Computed values

1. clean Ru(0001), reaction Ru(cymene)(chd) → C16H21Ru* + H* (by C-H scission; Ru(cymene)(chd) = (1,3-cyclohexadiene)(p-cymene)ruthenium) at a full inhibitor layer of bis(dimethylamino)dimethylsilane (bound by SiMe2(NMe2)2 → SiC6H17N2* + ½ H2; 1.9 per nm²), A = 1.57 nm², P = 10 Pa: transition-state theory on rev-vdW-DF2//r2SCAN+rVV10 (remark: not checked against measurements; an unconfirmed saddle; assumes that the H is carried off; the inhibitors move aside, over an unknown barrier; with estimated vibrations) log10 of the net turnover frequency in s⁻¹ at 150 °C, neglecting competing reactions -19.3, log10 of the net turnover frequency in s⁻¹ at 250 °C, neglecting competing reactions -16.2, log10 of the net turnover frequency in s⁻¹ at 350 °C, neglecting competing reactions -14.0
2. methylated a-SiO2 slab modeling SiOCH, bearing 2.8 Si-CH3 groups and 1.4 OH groups per nm², reaction OH* + EtSH → SEt* + H2O (EtSH = ethanethiol), A = 1.45 nm², P = 10 Pa: transition-state theory on optB88-vdW//r2SCAN+rVV10 (remark: r2SCAN+rVV10 missed its lab check on sticking probabilities; one patch of a glass that a learned potential made; the slab may have a lower form; with estimated vibrations) log10 of the net turnover frequency in s⁻¹ at 150 °C, neglecting competing reactions -12.1, log10 of the net turnover frequency in s⁻¹ at 250 °C, neglecting competing reactions -9.9, log10 of the net turnover frequency in s⁻¹ at 350 °C, neglecting competing reactions -8.3, log10 of the net turnover frequency in s⁻¹ at 450 °C, neglecting competing reactions -7.2
3. amorphous Al2O3 with 7.2 OH per nm², reaction O-H* + MoOCl4 → O-MoOCl3* + HCl at a full inhibitor layer of aniline (bound by aniline + OH* → C6H6N* + H2O; 4.5 per nm²), less one molecule per cell,, 1.11 nm² cell, gas at 10 Pa: transition-state theory on HSE06-D3(BJ)//r2SCAN+rVV10 (remark: not checked against measurements; from a constrained structure, not a true saddle; one patch of a glass that a learned potential made; the slab has a lower form; the true top may be higher; with estimated vibrations) log10 of the net turnover frequency in s⁻¹ at 250 °C, neglecting competing reactions -5.3, log10 of the net turnover frequency in s⁻¹ at 400 °C, neglecting competing reactions -4.0, log10 of the net turnover frequency in s⁻¹ at 550 °C, neglecting competing reactions -3.3
4. amorphous Si3N4 film surface with NH2 and NH site densities of 4.3 and 4.3 nm⁻², respectively, reaction N-H* + Ru(EtCp)(dmpd) → N-Ru(EtCp)* + Hdmpd (Ru(EtCp)(dmpd) = (2,4-dimethylpentadienyl)(ethylcyclopentadienyl)ruthenium), A = 1.16 nm², P = 10 Pa: transition-state theory on r2SCAN+rVV10 (remark: this method missed its lab check on sticking probabilities; crowded by its periodic images; its edge-sharing tetrahedra may be unusually reactive; one patch of a glass that a learned potential made; the product can fall back, so it assumes a further step that takes 1 s; the saddle may be that of another motion; the slab has a lower form) log10 of the net turnover frequency in s⁻¹ at 150 °C, neglecting competing reactions -12.9, log10 of the net turnover frequency in s⁻¹ at 250 °C, neglecting competing reactions -10.7, log10 of the net turnover frequency in s⁻¹ at 350 °C, neglecting competing reactions -8.2, log10 of the net turnover frequency in s⁻¹ at 450 °C, neglecting competing reactions -6.4
5. clean Cu(111), reaction Hf(OiPr)4 → C12H27HfO4* + H* (by C-H scission; Hf(OiPr)4 = tetraisopropoxohafnium), A = 1.48 nm², P = 10 Pa: transition-state theory on rev-vdW-DF2//r2SCAN+rVV10 (remark: this method missed its lab check on sticking probabilities; assumes that the H is carried off; with estimated vibrations) log10 of the net turnover frequency in s⁻¹ at 150 °C, neglecting competing reactions 0.7, log10 of the net turnover frequency in s⁻¹ at 250 °C, neglecting competing reactions 0.3, log10 of the net turnover frequency in s⁻¹ at 350 °C, neglecting competing reactions -0.4, log10 of the net turnover frequency in s⁻¹ at 450 °C, neglecting competing reactions -0.9
6. clean (100) surface of TiN, reaction C2H5O* + H2 → EtOH + H* at a full inhibitor layer of ethanol (bound by EtOH → C2H5O* + ½ H2; 6.7 per nm²), A = 1.78 nm², P = 10 Pa: transition-state theory on rev-vdW-DF2//r2SCAN+rVV10 (remark: r2SCAN+rVV10 missed its lab check on layers' densities and losses; with estimated vibrations) log10 of the net turnover frequency in s⁻¹ at 150 °C, neglecting competing reactions -16.4, log10 of the net turnover frequency in s⁻¹ at 250 °C, neglecting competing reactions -11.8, log10 of the net turnover frequency in s⁻¹ at 350 °C, neglecting competing reactions -8.7, log10 of the net turnover frequency in s⁻¹ at 450 °C, neglecting competing reactions -6.5
7. bare W(110), reaction [C5H7O2]* + Ta(NMe2)5 → NMe2* + [C5H7O2]Ta(NMe2)4* (Ta(NMe2)5 = pentakis(dimethylamido)tantalum) at a full inhibitor layer of acetylacetone (enol) (bound by Hacac → C5H7O2* + ½ H2; 2.7 per nm²), 1.48 nm² cell, gas at 10 Pa: transition-state theory on rev-vdW-DF2//r2SCAN+rVV10 (remark: not checked against measurements; from a constrained structure, not a true saddle; the final products' energy is unknown; with estimated vibrations) log10 of the net turnover frequency in s⁻¹ at 150 °C, neglecting competing reactions -64.3, log10 of the net turnover frequency in s⁻¹ at 250 °C, neglecting competing reactions -53.2, log10 of the net turnover frequency in s⁻¹ at 350 °C, neglecting competing reactions -45.7
8. a-HfO2 with a surface OH coverage of 6.7 per nm², reaction [C2H5O]* + MoCl5 → Cl* + [C2H5O]MoCl4 at a full inhibitor layer of ethanol (bound by EtOH + OH* → C2H5O* + H2O; 5.9 per nm²), less one molecule per cell,, A = 1.19 nm², P = 10 Pa: transition-state theory on optB88-vdW//r2SCAN+rVV10 (remark: not checked against measurements; a structure isn't fully relaxed; from a constrained structure, not a true saddle; in the adsorbed product the ligand only bridges to the surface; its electronic state is in doubt; one patch of a glass that a learned potential made; the separated products may be too high; the top may be a constrained point on the way into the layer; with estimated vibrations) log10 of the net turnover frequency in s⁻¹ at 250 °C, neglecting competing reactions 0.4, log10 of the net turnover frequency in s⁻¹ at 400 °C, neglecting competing reactions -0.1, log10 of the net turnover frequency in s⁻¹ at 550 °C, neglecting competing reactions -0.5
9. pristine Ge(100) with tilted dimers in a p(2×2) arrangement, reaction SiH3Me → SiH2Me* + H* (SiH3Me = methylsilane), A = 1.28 nm², P = 10 Pa: transition-state theory on optB88-vdW//r2SCAN+rVV10 (remark: r2SCAN+rVV10 missed its lab check on sticking probabilities; a lower path may exist; the product can fall back, so it assumes a further step that takes 1 s) log10 of the net turnover frequency in s⁻¹ at 150 °C, neglecting competing reactions -2.8, log10 of the net turnover frequency in s⁻¹ at 250 °C, neglecting competing reactions -2.0, log10 of the net turnover frequency in s⁻¹ at 350 °C, neglecting competing reactions -1.9, log10 of the net turnover frequency in s⁻¹ at 450 °C, neglecting competing reactions -3.0
10. clean Mo(110), reaction Mo(PhEt)2 → C16H19Mo* + H* (by C-H scission; Mo(PhEt)2 = bis(ethylbenzene)molybdenum) at a full inhibitor layer of bis(dimethylamino)dimethylsilane (bound by SiMe2(NMe2)2 → SiC6H17N2* + ½ H2; 2.0 per nm²), A = 1.54 nm², P = 10 Pa: transition-state theory on optB88-vdW//r2SCAN+rVV10 (remark: not checked against measurements; a structure isn't fully relaxed; assumes that the H is carried off; the inhibitors move aside, over an unknown barrier; with estimated vibrations) log10 of the net turnover frequency in s⁻¹ at 150 °C, neglecting competing reactions -5.0, log10 of the net turnover frequency in s⁻¹ at 250 °C, neglecting competing reactions -4.5, log10 of the net turnover frequency in s⁻¹ at 350 °C, neglecting competing reactions -4.1